First-principles data

Task: estimate the ωB97M-V//ωB97X-D3(BJ) result for gaseous SnH3(tBu) (name: (tert-butyl)trihydridotin).
Answer: change in the cation's energy on relaxing from the neutral's geometry -0.94 eV

Task: estimate the ωB97M-V//ωB97X-D3(BJ) result for gaseous Sn(SiH3)4 (name: tetrakis(silyl)tin).
Answer: change in the cation's energy on relaxing from the neutral's geometry -0.94 eV